Relaxed structures from a DFT study of interstitial H near the interface of SiO2 on 4H-SiC(1-100)

They can include metastable forms and reference structures, such as a clean host or a free molecule. Learned potentials proposed many of the starting structures, and made any amorphous part.

A periodic cell (C80H5O69Si112, charge -1), relaxed in r2SCAN:
266
Lattice="12.3112 0 0 0 10.0772 0 -0.1149 0.7693 25.09" pbc="T T T"
Si 7.625 5.158 0.191
Si 4.512 5.287 0.188
C 7.801 7.038 0.187
C 1.478 7.184 0.248
C 4.535 7.159 0.185
H 3.033 10.015 0.187
Si 1.475 5.297 0.315
Si 10.742 5.14 0.364
C 10.751 7.031 0.373
Si 6.162 7.837 0.844
Si 6.092 2.699 1.134
Si 3.015 2.781 1.13
C 9.151 4.534 1.142
C 6.071 4.581 1.053
Si 3.046 7.75 1.141
Si 12.286 2.647 1.164
Si 9.179 2.694 1.234
C 12.296 4.533 1.179
C 3.018 4.665 1.193
Si 9.211 7.756 1.184
Si 12.28 7.758 1.184
C 3.031 9.625 1.214
C 12.22 9.636 1.2
C 6.138 9.706 1.173
C 9.173 9.654 1.178
Si 1.489 0.191 2.043
Si 4.582 0.211 2.028
C 1.516 2.083 2.038
C 4.54 2.111 2.008
Si 7.639 0.197 2.084
Si 10.707 0.184 2.094
C 7.63 2.094 2.076
C 10.736 2.078 2.081
C 6.145 7.139 2.82
Si 9.172 5.216 2.916
Si 12.277 5.203 2.95
Si 3.038 5.254 2.949
Si 6.105 5.253 2.86
C 3.04 7.138 2.937
C 9.203 7.111 2.942
C 12.279 7.103 2.951
Si 1.504 2.708 3.817
Si 4.564 2.72 3.792
Si 7.643 2.716 3.826
Si 10.733 2.705 3.836
C 1.503 4.596 3.848
C 4.582 4.609 3.805
C 7.635 4.602 3.803
C 10.721 4.593 3.821
Si 1.508 7.748 3.828
Si 7.638 7.738 3.783
Si 10.737 7.733 3.832
Si 4.614 7.753 3.757
C 1.488 9.637 3.83
C 4.582 9.646 3.813
C 7.659 9.629 3.846
C 10.724 9.623 3.856
Si 3.04 0.186 4.697
Si 6.114 0.191 4.701
Si 9.189 0.184 4.729
Si 12.269 0.186 4.72
C 3.036 2.085 4.702
C 6.104 2.087 4.693
C 9.191 2.084 4.723
C 12.272 2.084 4.717
Si 1.497 5.23 5.615
Si 4.583 5.236 5.575
Si 7.65 5.235 5.578
Si 10.728 5.229 5.595
C 1.501 7.124 5.617
C 4.591 7.131 5.57
C 7.661 7.126 5.584
C 10.737 7.119 5.612
Si 3.034 2.71 6.468
Si 6.115 2.71 6.454
Si 9.198 2.711 6.489
Si 12.266 2.71 6.484
C 3.045 4.601 6.497
C 6.112 4.597 6.466
C 9.194 4.6 6.485
C 12.259 4.6 6.502
Si 3.054 7.746 6.476
Si 6.126 7.749 6.464
Si 9.195 7.747 6.484
Si 12.27 7.746 6.502
C 3.036 9.635 6.484
C 6.122 9.638 6.482
C 9.203 9.636 6.506
C 12.269 9.634 6.502
C 4.579 2.083 7.33
C 1.488 2.084 7.362
C 7.654 2.085 7.357
C 10.74 2.092 7.401
Si 1.497 10.266 7.373
Si 4.58 10.264 7.351
Si 7.661 10.268 7.369
Si 10.739 10.27 7.394
Si 6.114 5.23 8.229
C 6.137 7.122 8.244
Si 3.047 5.228 8.278
Si 9.199 5.233 8.26
Si 12.253 5.23 8.281
C 3.054 7.122 8.272
C 9.202 7.126 8.27
C 12.264 7.123 8.293
Si 1.479 2.702 9.127
Si 4.585 2.709 9.078
Si 7.654 2.712 9.12
C 7.647 4.6 9.101
Si 4.615 7.736 9.139
Si 7.667 7.752 9.149
C 4.588 9.621 9.124
C 7.671 9.638 9.148
Si 10.742 2.718 9.185
C 1.481 4.593 9.153
C 4.601 4.598 9.169
C 10.718 4.61 9.214
Si 1.506 7.747 9.152
Si 10.722 7.753 9.183
C 1.492 9.634 9.159
C 10.747 9.642 9.179
C 3.044 2.052 9.917
C 6.101 2.075 9.963
C 9.187 2.084 10.025
Si 3.052 10.231 10.008
Si 6.12 10.267 9.995
Si 9.207 10.277 10.047
C -0.024 2.103 10.113
Si -0.032 10.275 10.085
Si 7.641 5.239 10.844
Si 1.477 5.24 10.917
C 1.511 7.131 10.936
C 4.658 7.118 10.931
C 7.674 7.138 10.94
Si 4.641 5.224 10.979
Si 10.711 5.262 11.018
C 10.705 7.155 10.998
Si 3.029 2.704 11.611
Si 6.06 2.68 11.713
C 3.027 4.592 11.746
Si 9.202 2.69 11.795
C 9.115 4.566 11.777
Si 3.104 7.701 11.774
Si -0.037 7.768 11.812
Si 6.167 7.805 11.833
C 3.066 9.573 11.797
C 6.131 9.679 11.766
C 9.214 9.698 11.842
Si -0.023 2.759 11.927
C 6.2 4.554 11.861
C -0.052 4.655 11.931
Si 9.169 7.821 11.877
C -0.026 9.631 11.886
C 1.604 2.056 12.649
C 4.508 2.094 12.592
C 7.596 2.12 12.634
C 10.727 2.092 12.72
Si 1.561 10.229 12.688
Si 4.584 10.28 12.654
Si 7.641 10.331 12.676
Si 10.755 10.296 12.794
O 8.693 4.946 13.151
O 3.278 6.929 13.23
O 12.233 7.11 13.318
Si 7.149 4.451 13.522
Si 2.985 5.338 13.451
O 6.377 7.498 13.465
O 8.969 7.566 13.512
Si 0.076 5.51 13.616
H 10.658 2.483 13.745
O 7.302 2.838 13.889
O 2.115 2.528 13.952
Si 3.76 2.778 14.125
H 4.618 9.825 14.06
O 1.558 5.252 14.197
O 1.717 9.741 14.226
O 7.603 9.723 14.193
O 4 4.406 14.326
Si 7.65 8.093 14.339
O 10.821 9.835 14.369
O 11.379 5.088 14.803
O 6.65 5.126 14.867
O 4.201 2.079 15.488
O 2.802 7.756 15.709
Si 1.765 9.01 15.663
O 7.651 7.813 15.933
Si 11.192 9.411 15.894
O 0.243 8.524 15.959
Si 11.333 4.682 16.369
Si 6.11 5.167 16.386
O 5.076 6.415 16.444
O 11.02 3.095 16.454
O 9.968 8.652 16.591
O 11.51 0.614 16.811
Si 3.987 7.535 16.809
O 2.284 10.097 16.761
Si 4.197 2.841 16.918
O 5.486 3.788 16.958
O 2.953 3.861 17.082
O 0.448 4.931 17.135
O 10.121 5.457 17.083
O 4.632 9.033 17.069
Si 8.516 8.35 17.238
O 7.419 5.275 17.278
Si 11.698 2.037 17.477
O 0.939 2.426 17.71
Si 3.601 10.147 17.724
Si 1.535 3.931 17.838
O 4.178 1.575 17.933
O 7.814 9.655 17.944
Si 8.802 5.536 18.021
O 3.224 7.115 18.177
O 8.681 7.147 18.347
O 11.037 2.161 18.937
O 8.909 4.366 19.152
O 3.226 9.582 19.195
O 1.824 4.34 19.369
Si 3.392 7.995 19.537
Si 8.062 10.206 19.49
O 9.638 9.793 19.607
O 7.924 1.789 19.769
O 4.917 7.724 19.988
Si 8.571 3.254 20.324
O 11.787 8.193 20.316
O 7.059 9.314 20.442
Si 11.293 2.179 20.541
O 2.177 7.579 20.49
Si 10.73 9.376 20.729
Si 1.225 4.359 20.876
O 11.563 0.662 21.044
O 0.207 3.11 21.008
Si 6.118 8.081 21.025
O 9.916 2.803 21.112
O 0.423 5.764 21.053
Si 0.684 7.369 21.075
O 6.944 6.697 21.272
O 7.776 4.185 21.421
O 2.448 4.15 21.945
O 9.746 8.933 21.918
Si 7.816 5.649 22.166
O 9.28 6.392 22.312
O 5.357 8.439 22.37
O 0.682 7.936 22.567
Si 9.438 7.851 23.05
O 2.991 9.014 23.195
Si 2.743 4.505 23.502
O 7.341 5.453 23.712
Si 1.467 8.82 23.662
Si 4.597 9.025 23.676
O 0.763 10.313 23.696
O 4.814 10.697 23.701
O 7.624 0.927 23.845
O 4.094 5.402 23.768
O 10.475 0.86 23.892
O 1.452 5.421 23.904
O 8.068 8.188 23.879
H 10.677 5.481 24.047
O 10.707 8.091 24.037
H 6.17 9.111 24.332
Si 6.121 1.124 24.532
Si 11.967 1.03 24.568
Si 9.043 1.207 24.596
O 2.832 3.256 24.575
O 5.981 2.758 24.747
O 12.196 2.653 24.773
O 9.084 2.829 24.821

A periodic cell (C80H5O69Si112, charge -1), relaxed in r2SCAN:
266
Lattice="12.3112 0 0 0 10.0772 0 -0.1149 0.7693 25.09" pbc="T T T"
C 4.607 7.182 0.146
Si 7.626 5.152 0.175
Si 4.532 5.27 0.168
C 7.762 7.06 0.198
C 1.491 7.174 0.234
H 3.04 10.022 0.172
Si 10.752 5.136 0.346
Si 1.482 5.285 0.312
C 10.741 7.028 0.367
Si 6.163 7.763 1.044
Si 6.097 2.685 1.135
Si 3.03 2.778 1.122
C 9.156 4.534 1.131
C 6.077 4.569 1.056
Si 3.06 7.756 1.117
Si 12.298 2.644 1.157
Si 9.188 2.691 1.223
C 12.303 4.53 1.177
C 3.038 4.67 1.187
Si 9.213 7.751 1.191
Si 12.282 7.753 1.175
C 3.045 9.625 1.196
C 6.166 9.647 1.161
C 9.195 9.647 1.179
C 12.237 9.632 1.191
Si 1.5 0.189 2.037
Si 4.595 0.197 2.02
C 1.531 2.082 2.033
C 4.553 2.097 2.008
Si 7.666 0.183 2.084
Si 10.725 0.18 2.091
C 7.635 2.08 2.068
C 10.746 2.075 2.074
Si 3.049 5.248 2.945
Si 6.113 5.213 2.872
Si 9.184 5.208 2.912
Si 12.286 5.198 2.946
C 3.057 7.136 2.915
C 6.151 7.113 2.853
C 9.21 7.105 2.949
C 12.288 7.099 2.942
Si 1.516 2.705 3.815
Si 4.573 2.708 3.798
Si 7.654 2.703 3.826
Si 10.744 2.701 3.833
C 1.515 4.595 3.843
C 4.588 4.599 3.808
C 7.647 4.592 3.803
C 10.731 4.589 3.819
Si 1.516 7.745 3.82
Si 4.606 7.75 3.78
Si 7.666 7.733 3.808
Si 10.75 7.73 3.834
C 1.503 9.633 3.821
C 4.597 9.639 3.805
C 7.67 9.622 3.846
C 10.739 9.619 3.854
Si 3.05 0.183 4.698
Si 6.126 0.186 4.707
Si 9.205 0.18 4.732
Si 12.283 0.183 4.721
C 3.046 2.08 4.703
C 6.115 2.08 4.694
C 9.202 2.079 4.719
C 12.284 2.081 4.713
Si 1.508 5.227 5.616
Si 4.591 5.228 5.583
Si 7.661 5.226 5.585
Si 10.739 5.225 5.597
C 1.514 7.122 5.609
C 4.601 7.125 5.573
C 7.67 7.119 5.591
C 10.748 7.117 5.611
Si 3.044 2.707 6.474
Si 6.126 2.706 6.462
Si 9.21 2.707 6.493
Si 12.278 2.709 6.486
C 3.055 4.598 6.497
C 6.122 4.594 6.468
C 9.206 4.597 6.485
C 12.271 4.598 6.5
Si -0.029 7.744 6.504
Si 3.062 7.744 6.483
Si 6.136 7.747 6.475
Si 9.209 7.745 6.493
C -0.028 9.632 6.499
C 3.049 9.633 6.48
C 6.132 9.634 6.482
C 9.214 9.633 6.506
C 4.59 2.081 7.333
C 1.499 2.083 7.363
C 7.665 2.083 7.358
C 10.752 2.091 7.399
Si 1.509 10.265 7.378
Si 4.59 10.263 7.358
Si 7.672 10.266 7.375
Si 10.753 10.269 7.398
Si 6.125 5.229 8.238
C 6.147 7.122 8.248
Si 3.057 5.227 8.285
Si 9.21 5.233 8.268
Si 12.265 5.23 8.285
C -0.036 7.124 8.292
C 3.066 7.122 8.273
C 9.212 7.126 8.274
Si 1.491 2.703 9.135
Si 4.595 2.71 9.087
Si 7.665 2.714 9.128
C 7.658 4.602 9.104
C 4.598 9.622 9.127
C 7.681 9.639 9.148
Si 10.755 2.719 9.191
C 1.493 4.594 9.154
C 4.611 4.6 9.172
C 10.731 4.611 9.215
Si 1.517 7.749 9.158
Si 4.627 7.738 9.15
Si 7.677 7.754 9.162
Si 10.732 7.754 9.193
C 1.506 9.636 9.158
C 10.76 9.643 9.179
C 3.056 2.054 9.923
C 6.111 2.079 9.967
C 9.199 2.086 10.025
Si 3.062 10.234 10.019
Si 6.13 10.271 10.002
C -0.012 2.105 10.114
Si -0.018 10.277 10.09
Si 9.219 10.279 10.051
Si 1.489 5.243 10.924
Si 7.65 5.244 10.855
C 1.524 7.134 10.935
C 4.672 7.124 10.938
Si 4.654 5.23 10.99
Si 10.724 5.267 11.026
C 7.683 7.142 10.95
C 10.713 7.16 11.005
Si 3.042 2.708 11.624
Si 6.07 2.689 11.724
C 3.039 4.596 11.749
Si 9.215 2.695 11.799
C 9.128 4.571 11.778
Si 3.115 7.707 11.781
Si -0.024 7.774 11.816
C 3.076 9.578 11.805
C 6.141 9.687 11.768
C 9.223 9.703 11.836
Si -0.011 2.763 11.937
C 6.211 4.561 11.868
C -0.039 4.659 11.933
Si 6.181 7.813 11.857
Si 9.174 7.827 11.901
C -0.012 9.636 11.883
C 4.52 2.099 12.604
C 7.61 2.131 12.629
C 1.617 2.059 12.659
C 10.738 2.095 12.721
Si 1.57 10.231 12.709
Si 4.596 10.286 12.665
Si 7.654 10.344 12.674
Si 10.764 10.296 12.791
O 8.707 4.959 13.148
O 3.292 6.932 13.23
O -0.055 7.116 13.316
Si 7.167 4.462 13.541
Si 2.999 5.342 13.458
O 6.39 7.527 13.487
O 8.963 7.588 13.532
Si 0.089 5.517 13.625
H 10.667 2.481 13.748
O 7.32 2.846 13.885
O 2.128 2.537 13.957
Si 3.773 2.783 14.147
H 4.631 9.827 14.068
O 1.572 5.253 14.197
O 1.721 9.744 14.244
O 7.613 9.761 14.19
O 4.018 4.412 14.325
O 10.823 9.802 14.34
Si 7.657 8.134 14.389
O 11.388 5.1 14.8
O 6.674 5.133 14.886
O 4.202 2.091 15.512
O 2.796 7.752 15.708
Si 1.754 9.006 15.688
Si 11.181 9.436 15.891
O 7.642 7.914 15.98
O 0.225 8.525 15.965
Si 11.333 4.749 16.387
Si 6.141 5.175 16.418
O 5.074 6.402 16.447
O 10.99 3.172 16.502
O 9.933 8.77 16.612
O 11.578 0.694 16.679
Si 3.984 7.522 16.81
O 2.285 10.073 16.799
Si 4.222 2.845 16.953
O 5.52 3.784 16.967
O 2.997 3.893 17.124
O 0.473 4.983 17.121
O 10.14 5.581 17.057
O 4.631 9.013 17.08
O 7.447 5.319 17.301
Si 8.479 8.519 17.324
Si 11.714 2.07 17.442
O 0.959 2.47 17.641
Si 1.547 3.966 17.823
Si 3.614 10.124 17.754
O 4.167 1.564 17.953
Si 8.833 5.664 18.028
O 7.773 9.791 18.022
O 3.202 7.09 18.164
O 8.675 7.251 18.356
O 11.102 2.095 18.916
O 9.01 4.569 19.207
O 3.251 9.534 19.223
O 7.929 2.037 19.438
O 1.782 4.343 19.376
O 9.636 9.723 19.503
Si 3.289 7.933 19.55
Si 8.029 10.306 19.696
Si 8.586 3.316 20.212
O 4.672 7.518 20.234
O 6.817 9.103 20.216
O 11.664 8.109 20.334
O 1.996 7.562 20.41
Si 11.272 2.125 20.524
Si 10.639 9.346 20.682
Si 1.181 4.305 20.877
O 9.916 2.821 21.035
O 0.22 3.019 21.023
Si 6.035 7.961 21.003
O 0.348 5.687 21.102
Si 0.555 7.299 21.065
H 8.16 10.652 21.138
O 11.506 10.685 21.054
O 6.882 6.592 21.261
O 7.8 4.153 21.419
O 2.43 4.126 21.941
O 9.687 8.921 21.915
Si 7.789 5.598 22.152
O 9.22 6.392 22.375
O 5.474 8.313 22.5
O 0.609 7.869 22.571
Si 9.361 7.872 23.048
O 2.927 8.947 23.109
Si 2.74 4.493 23.482
Si 1.396 8.772 23.627
Si 4.476 8.904 23.581
O 7.307 5.424 23.722
O 0.767 10.29 23.685
O 4.956 10.474 23.74
O 4.091 5.402 23.755
O 7.637 0.889 23.877
O 10.492 0.859 23.891
O 1.457 5.405 23.91
O 7.993 8.241 23.904
H 10.7 5.476 24.031
O 10.637 8.113 24.042
Si 6.16 1.104 24.549
Si 11.981 1.027 24.555
Si 9.066 1.197 24.591
O 2.857 3.25 24.569
O -0.092 2.647 24.769
O 5.945 2.715 24.75
O 9.083 2.819 24.815

A periodic cell (C80H5O69Si112, charge -1), relaxed in r2SCAN:
266
Lattice="12.3112 0 0 0 10.0772 0 -0.1149 0.7693 25.09" pbc="T T T"
Si 7.637 5.219 0.229
Si 4.536 5.29 0.165
C 4.623 7.209 0.155
H 3.055 10.052 0.184
Si 1.49 5.318 0.329
C 7.773 7.123 0.251
C 1.506 7.208 0.255
Si 10.761 5.183 0.354
C 10.754 7.078 0.388
Si 6.109 2.723 1.149
Si 3.038 2.806 1.138
C 6.082 4.605 1.077
Si 3.076 7.784 1.132
Si 6.172 7.801 1.071
Si -0.002 2.682 1.171
Si 9.199 2.735 1.24
C -0.001 4.568 1.192
C 9.172 4.579 1.154
C 3.047 4.698 1.197
Si 9.23 7.799 1.223
Si 12.297 7.789 1.196
C 3.06 9.655 1.209
C 6.178 9.684 1.172
C 9.21 9.693 1.187
C 12.251 9.668 1.201
Si 1.513 0.22 2.048
Si 4.608 0.23 2.031
C 1.54 2.113 2.049
C 4.564 2.128 2.021
Si 7.68 0.219 2.094
Si 10.739 0.217 2.101
C 7.647 2.116 2.08
C 10.759 2.112 2.086
Si 6.118 5.242 2.889
Si 9.199 5.241 2.932
C 6.159 7.142 2.872
C 3.071 7.161 2.928
Si 12.296 5.227 2.961
Si 3.061 5.273 2.956
C -0.009 7.128 2.958
C 9.225 7.138 2.971
Si 1.527 2.729 3.829
Si 4.584 2.732 3.81
Si 7.665 2.731 3.838
Si 10.757 2.728 3.846
C 4.597 4.622 3.822
C 7.658 4.619 3.815
C 10.744 4.615 3.835
Si 1.53 7.769 3.832
Si 4.617 7.775 3.794
Si 7.678 7.76 3.823
Si 10.765 7.757 3.85
C 1.516 9.657 3.831
C 4.61 9.663 3.816
C 1.526 4.619 3.854
C 7.683 9.649 3.855
C 10.752 9.647 3.863
Si -0.015 0.206 4.731
Si 3.063 0.205 4.708
Si 6.139 0.208 4.716
Si 9.218 0.204 4.741
C -0.015 2.103 4.724
C 3.058 2.101 4.713
C 6.127 2.102 4.703
C 9.214 2.102 4.728
Si 1.521 5.244 5.626
Si 4.602 5.245 5.595
Si 7.673 5.245 5.596
Si 10.752 5.244 5.61
C 1.528 7.139 5.617
C 4.612 7.142 5.584
C 7.682 7.138 5.601
C 10.763 7.136 5.622
Si -0.021 2.723 6.496
Si 3.057 2.721 6.483
Si 6.138 2.721 6.471
Si 9.222 2.723 6.502
C -0.028 4.613 6.511
C 3.067 4.612 6.507
C 6.134 4.608 6.477
C 9.218 4.612 6.494
Si -0.014 7.759 6.512
Si 3.073 7.758 6.492
Si 6.147 7.761 6.482
Si 9.223 7.76 6.499
C -0.015 9.647 6.507
C 3.062 9.647 6.489
C 6.145 9.649 6.489
C 9.227 9.649 6.512
C 4.602 2.092 7.34
C 1.511 2.094 7.371
C 7.677 2.095 7.366
C 10.763 2.103 7.407
Si 1.522 10.276 7.385
Si 4.604 10.274 7.365
Si 7.685 10.278 7.381
Si 10.765 10.281 7.405
Si 6.137 5.236 8.246
C 6.159 7.128 8.25
Si -0.034 5.237 8.294
Si 3.07 5.234 8.293
Si 9.222 5.24 8.274
C -0.019 7.131 8.296
C 3.077 7.129 8.278
C 9.227 7.133 8.274
Si 1.503 2.707 9.142
Si 4.608 2.713 9.095
Si 7.677 2.717 9.137
C 7.67 4.604 9.111
Si 4.637 7.741 9.149
C 4.612 9.625 9.131
Si 10.765 2.723 9.198
C 1.506 4.597 9.16
C 4.624 4.602 9.178
C 10.741 4.614 9.222
Si 1.531 7.752 9.165
Si 7.691 7.757 9.155
Si 10.749 7.758 9.189
C 1.519 9.639 9.164
C 7.695 9.643 9.152
C 10.773 9.648 9.183
C 3.068 2.055 9.929
C 6.123 2.077 9.975
C 9.21 2.088 10.033
Si 3.077 10.235 10.021
Si 6.144 10.271 10.007
C -0.001 2.105 10.117
Si -0.005 10.278 10.095
Si 9.232 10.282 10.056
Si 1.503 5.239 10.929
Si 7.662 5.238 10.861
C 1.538 7.131 10.941
C 4.68 7.116 10.93
C 7.698 7.138 10.932
Si 4.665 5.222 10.994
Si 10.735 5.262 11.032
C 10.733 7.155 10.992
Si 3.053 2.701 11.632
Si 6.081 2.675 11.735
Si 9.224 2.686 11.811
C 3.052 4.59 11.757
C 9.136 4.564 11.793
Si 3.131 7.7 11.784
Si -0.013 7.767 11.818
Si 6.191 7.8 11.827
C 3.093 9.571 11.803
C 6.155 9.675 11.771
C 9.24 9.696 11.841
Si -0.001 2.756 11.937
C 6.223 4.549 11.873
C -0.024 4.651 11.928
Si 9.197 7.82 11.865
C 0.003 9.629 11.888
C 4.528 2.089 12.616
C 7.619 2.107 12.648
C 1.623 2.049 12.66
C 10.75 2.087 12.726
Si 1.588 10.219 12.708
Si 4.61 10.275 12.669
Si 7.667 10.315 12.691
Si 10.783 10.29 12.799
O 8.708 4.931 13.168
O 3.311 6.926 13.233
O -0.062 7.102 13.315
O 6.401 7.462 13.442
Si 3.012 5.337 13.466
O 9.002 7.539 13.484
Si 7.164 4.441 13.55
Si 0.099 5.503 13.617
H 10.685 2.473 13.754
O 7.318 2.824 13.899
O 2.122 2.532 13.957
H 4.65 9.81 14.07
Si 3.767 2.768 14.159
O 1.582 5.261 14.197
O 1.765 9.705 14.234
O 7.63 9.674 14.192
O 4.012 4.396 14.344
Si 7.679 8.039 14.323
O 10.862 9.812 14.357
O 11.398 5.046 14.772
O 6.642 5.103 14.886
O 4.161 2.051 15.521
O 2.838 7.703 15.731
Si 1.797 8.957 15.673
O 7.674 7.683 15.884
O 0.271 8.465 15.929
Si 11.211 9.344 15.881
Si 11.342 4.602 16.334
O 11.072 3.004 16.352
Si 6.14 5.111 16.43
O 5.099 6.359 16.513
O 9.976 8.557 16.51
O 11.515 0.526 16.823
O 2.302 10.034 16.782
O 5.488 3.729 16.948
Si 4.002 7.475 16.86
Si 4.197 2.794 16.968
O 10.118 5.361 17.017
O 0.451 4.854 17.115
O 4.641 8.969 17.133
O 2.964 3.818 17.185
Si 8.54 8.231 17.19
O 7.457 5.172 17.299
Si 11.691 1.973 17.446
O 0.94 2.345 17.689
O 7.759 9.49 17.849
Si 3.606 10.088 17.766
Si 1.505 3.854 17.867
O 4.18 1.513 17.964
Si 8.851 5.448 18.041
O 3.211 7.058 18.216
O 8.732 7.063 18.306
O 10.992 2.16 18.864
O 9.047 4.405 19.231
O 3.203 9.524 19.233
O 1.694 4.257 19.418
Si 8.01 10.037 19.398
O 9.575 9.523 19.513
O 7.902 1.527 19.648
Si 3.307 7.934 19.583
H 6.86 3.51 19.775
Si 8.246 3.258 20.243
O 4.762 7.622 20.191
O 11.665 8.111 20.412
O 6.986 9.141 20.364
Si 11.075 2.158 20.487
O 2.043 7.546 20.483
Si 10.624 9.341 20.707
Si 1.071 4.273 20.913
O 11.457 10.709 20.941
O 9.654 2.634 20.997
O -0.007 3.084 21.046
Si 6.093 7.972 21.049
O 0.336 5.707 21.131
Si 0.578 7.305 21.116
O 6.931 6.616 21.29
O 7.984 4.206 21.665
O 2.323 4.069 21.981
O 9.642 9.078 21.972
Si 7.86 5.664 22.233
O 9.254 6.528 22.442
O 5.488 8.353 22.508
O 0.631 7.883 22.617
Si 9.361 8 23.103
O 2.944 8.987 23.127
Si 2.707 4.495 23.493
Si 4.492 8.941 23.6
Si 1.414 8.809 23.653
O 0.778 10.325 23.691
O 4.979 10.508 23.748
O 4.065 5.413 23.756
O 7.302 5.558 23.778
O 7.654 0.948 23.874
O 10.509 0.924 23.898
O 1.446 5.432 23.93
H 10.712 5.527 24.039
O 7.991 8.333 23.965
O 10.651 8.225 24.078
Si 6.178 1.145 24.559
Si 11.997 1.069 24.565
Si 9.082 1.254 24.597
O 2.85 3.265 24.59
O -0.07 2.686 24.784
O 5.953 2.753 24.765
O 9.094 2.872 24.831
